{"formula": "clean (0001) facet of α-phase Al2O3", "case": "ordered monolayer of the carboxylic acid C12H25NO2 (R-COOH → RCOO* + H*, R = 11-aminoundecyl, H* on a surface anion), coverage 2.56 molecules nm⁻², 1 per surface cell", "xc": "rev-vdW-DF2", "number of gauche defects in the tails [per cell]": 0, "average number of bonds formed with the substrate [per molecule]": 1, "O–Al adsorption bond length (O of the molecule, Al of the surface) [Å]": 1.82}
{"formula": "single Co adatom on Mo(110) with Pb in a quarter of its top layer", "xc": "r2SCAN+rVV10", "remark": "this method missed its lab check on metal adatoms; the added element's arrangement is assumed; one such structure, met by chance", "adsorption energy from the isolated gas-phase atom, surface-incorporated or rearranged configuration [eV]": -4.991}
{"formula": "monoclinic CoGe", "sg": "C2/m", "case": "(011)-oriented single crystal, current direction [01-1], completely diffuse boundary scattering at the surfaces", "xc": "r2SCAN + a Boltzmann size-effect model", "remark": "not checked against measurements; its bulk resistivity comes from a calculation that missed its lab check", "ρ(295 K) of a square wire, w = h = 5 nm [μΩ-cm]": 56.9, "ρ(295 K) of a square wire, w = h = 10 nm [μΩ-cm]": 40.8, "ρ(295 K) of a square wire, w = h = 20 nm [μΩ-cm]": 32.9}
{"formula": "Co(CH2CHCH2)(CO)3* fragmentation step giving Co(CO)3* + CH2CHCH2* on a CoSi2(110) slab with an Co/Si mixed termination", "xc": "rev-vdW-DF2", "remark": "this method puts whole depositions too far uphill; an adsorbed state has a lower form, perhaps behind a barrier", "surface reaction energy ΔE, each adsorbate in its own cell [eV]": -2.60}
{"formula": "α-cristobalite SiO2(101) with 4.9 single silanols per nm²", "case": "reaction O-GaMe2* + tBuOH → O-GaMe(OtBu)* + CH4 (co-reactant's ligand exchange; following O-H* + GaMe3 → O-GaMe2* + CH4; the grafted Ga is bonded to one O and one OH of the surface), 1.63 nm² cell", "xc": "transition-state theory on r2SCAN+rVV10", "remark": "this method missed its lab check on barriers", "decadic logarithm of the unimolecular rate constant (s⁻¹) for reaction of the adsorbed complex at 100 °C": -0.9, "decadic logarithm of the unimolecular rate constant (s⁻¹) for reaction of the adsorbed complex at 200 °C": 2.0, "decadic logarithm of the unimolecular rate constant (s⁻¹) for reaction of the adsorbed complex at 300 °C": 3.8, "decadic logarithm of the unimolecular rate constant (s⁻¹) for reaction of the adsorbed complex at 400 °C": 5.1}
{"formula": "rutile TiO2", "sg": "P42/mnm", "case": "W on the Ti site, charge 0, spin 1, about Cs symmetry, nucleus: O with 2 Ti at 1.95 to 2.00 Å and 1 W at 1.99 Å, 4.6 Å from the atom with the most spin, mean of 2 alike", "xc": "r2SCAN on HSE06 geometries", "remark": "in a test radical the isotropic part was over 25% off the all-electron value", "a_iso(¹⁷O) [MHz]": -0.56, "axial component of the ¹⁷O hyperfine tensor, (A∥ − A_iso)/2 [MHz]": -2.57}
{"formula": "HfO2", "sg": "Pca21", "case": "C on the O site complexed with La on the Hf site, charge 0, spin 1/2, on the O site with 4 Hf at a mean 2.18 Å, about C1 symmetry, nucleus: Hf with 6 O at 1.99 to 2.30 Å and 1 C at 2.17 Å, 2.17 Å from the atom with the most spin", "xc": "DD-PBE0 on HSE06 geometries", "remark": "the electron may be partly the host's own", "spin density integrated over the atom's Voronoi cell [electrons]": 0.023}
{"formula": "amorphous InGaZnO4 with a surface OH density of 6.9 nm⁻²", "case": "band of the antisymmetric W-F stretch of F bonded to W (the higher in wavenumber of 2 such; one mode per cell) at the reacting site before the step O-WF5* + H2O → O-WF4(OH)* + HF (earlier: WF6 binds at O-H and loses F as HF), 1.2 nm² surface cell", "xc": "r2SCAN+rVV10", "remark": "one small patch, and a learned potential made the glass", "average interatomic distance in the bonds that stretch [Å]": 1.905, "longitudinal Cartesian force constant between the bonded atoms [eV/Å²]": 17.7}
{"formula": "reaction Ru(tmm)(CO)3(g) + HCHO(g) → Ru(s) + CH3CCH(g) + 1/2 C2H2(g) + 4 CO(g) + 3/2 H2(g)", "case": "tmm: trimethylenemethane", "xc": "rev-vdW-DF2", "remark": "this method missed its lab check, putting depositions too far uphill", "electronic energy change of the reaction, ΔE [eV]": 5.48, "thermodynamic driving force as ΔG of reaction at 200 °C, each gas at 1 bar [eV]": 1.43, "thermodynamic driving force as ΔG of reaction at 300 °C, each gas at 1 bar [eV]": 0.70, "thermodynamic driving force as ΔG of reaction at 400 °C, each gas at 1 bar [eV]": -0.03}
{"formula": "zinc-blende InAs", "sg": "F-43m", "case": "Co on In's site, charge -1, 3 unpaired electrons", "xc": "HSE06", "remark": "its small supercell probably lowers the symmetry", "separation between the cobalt atom and each of its 4 nearest arsenic atoms [Å]": 2.48, "spring constant along the Co–As axis for each of the 4 nearest As atoms [eV/Å²]": 4.2}
{"formula": "aqueous-phase scission of the germanium–oxygen bond in Ge(OH)-OGeOH (a molecular model for GeO) by H3PO4", "case": "3 additional explicit water molecules, 1 M etchant, associative mechanism", "xc": "ωB97M-V/C-PCM//B3LYP-D4", "remark": "this method missed its lab check", "Gibbs free energy of the reactant complex relative to the separated reactants at 25 °C [kJ mol⁻¹]": 16.2, "ΔG(INT1, adduct) at 25 °C relative to separated reactants [kJ mol⁻¹]": -22.1, "ΔG of the second intermediate vs. separated reactants (adduct, 25 °C) [kJ mol⁻¹]": -22.4, "relative Gibbs energy of the post-reaction complex (25 °C, separated reactants as zero) [kJ mol⁻¹]": -18.5}
{"formula": "pristine Ir(111)", "case": "band of the symmetric Mo-F stretch of F bonded to Mo (one mode per cell) at the reacting site after the step MoF6 → MoF5* + F*, 1.0 nm² surface cell", "xc": "rev-vdW-DF2", "remark": "not checked against measurements; the product may have lower forms", "infrared band strength per cell for out-of-plane polarisation [km/mol]": 83}
{"formula": "hydroxylated rutile SnO2(110) with 4.7 on-top OH and 4.7 bridging OH per square nanometre", "case": "reaction O-H* + InMe3 → O-InMe2* + CH4 (first ligand exchange), 1.29 nm² supercell", "xc": "transition-state theory on rev-vdW-DF2//r2SCAN+rVV10", "remark": "r2SCAN+rVV10 missed its lab check on barriers; other bonds change too; sensitive to the slab's thickness", "log₁₀ of the rate of crossing the barrier from the gas, per free site, in s⁻¹, at p = 1 Torr and T = 100 °C": 4.6, "log₁₀ of the rate of crossing the barrier from the gas, per free site, in s⁻¹, at p = 1 Torr and T = 200 °C": 3.4, "log₁₀ of the rate of crossing the barrier from the gas, per free site, in s⁻¹, at p = 1 Torr and T = 300 °C": 2.7, "log₁₀ of the rate of crossing the barrier from the gas, per free site, in s⁻¹, at p = 1 Torr and T = 400 °C": 2.2, "log k (base 10, s⁻¹) referenced to the adsorbed state, T = 100 °C": 8.7, "log k (base 10, s⁻¹) referenced to the adsorbed state, T = 200 °C": 9.2}
{"formula": "scission of surface-bound Rh(CH2CHCH2)(CO) into surface-bound Rh(CO) and CH2CHCH2 on Rh(100)", "xc": "harmonic transition-state theory on r2SCAN+rVV10//rev-vdW-DF2", "remark": "the same calculation in rev-vdW-DF2 missed its lab check on barriers", "log10 of the forward rate coefficient in s⁻¹ at 200 °C": 10.5, "log10 of the forward rate coefficient in s⁻¹ at 300 °C": 10.9, "log10 of the forward rate coefficient in s⁻¹ at 400 °C": 11.2, "log10(k_rev/s⁻¹) at 300 °C, per site at unit coverages": 10.9}
{"formula": "Si", "sg": "Fd-3m", "case": "K interstitial at the 90° Shockley partial dislocation, Burgers vector 1/6⟨112⟩, line along ⟨110⟩, glide plane (111), core structure: glide set, with the single-period reconstruction, one defect per 15.4 Å of line", "xc": "r²SCAN", "d_min(K–X) in bulk, X = any neighboring atom, charge state +1 [Å]": 2.59, "net charge on the potassium atom from Löwdin population analysis, for the bulk defect with total charge +1 [e]": 0.85}
{"formula": "an extra Bi atom in amorphous Ni60Nb40", "case": "relaxed from the largest voids, mean over sites", "xc": "RPBE on r2SCAN geometries", "remark": "the same calculation in r2SCAN missed its lab check; a learned potential made the glass; some hops end in hardly any well; single hops understate the barrier to diffusion", "lowest single-hop migration barrier [eV]": 1.40}